First-principles data

PBEsol+DMFT predicts that melilite-type CoBa2Ge2O7 has a largest lasting moment of a d shell in the paramagnet of 2.876 μB and a largest instantaneous moment of a d shell of 2.898 μB.

PBEsol+DMFT predicts that an As-on-Ir substitution (As_Ir) in cubic Ir3V in #221 (site fraction 1/24) has a largest lasting moment of a d shell in the paramagnet of 0.336 μB and a largest instantaneous moment of a d shell of 1.848 μB.